Computed values

Q: What does GGA-PBEsol give for rhombohedral Li4PbSb2 [R-3m] (remark: doubtful)?
A: The electron effective mass m* is 0.21 mₑ.